At the r2SCAN-D4/SMD//B3LYP-D4 level, the aqueous cleavage of the In-N bond of In(NH2)2(NH3)-NHIn(NH2)2(NH3) (a cluster model of InN) by water (3 further explicit waters, in pure water, hydrolysis) (remark: this method missed its lab check; the change with temperature is unreliable; the metal has fewer neighbors than in many solids, so may react far more easily than its film; the metal may hold too few waters; ωB97M-V's barriers on metals are below measured ones; forms with a further bridge, which can be much lower, were left out) shows a per-bond log10 TST rate (rate in s⁻¹) in water alone at T = 80 °C of 6.5 and a per-bond log10 TST rate (rate in s⁻¹) in water alone at T = 160 °C of 7.6.
At the HSE06 level, the W_Cd defect in ordered Mg0.75Cd0.25Te [P-43m] (an ordered alloy) shows a ZPL (h⁺ capture at q = 0) of 1.39 eV, a Franck–Condon relaxation energy on hole trapping by the 0 charge state of 0.30 eV, a mean phonon energy ħω for hole capture at q = 0 of 25 meV, a lower bound to the Huang-Rhys S factor for hole capture at a centre in charge state 0 of 12.2, a crossing-point barrier for nonradiative multiphonon hole capture by the center in charge state 0 of 0.98 eV and an emission peak energy for radiative hole capture in charge state 0 of 1.09 eV.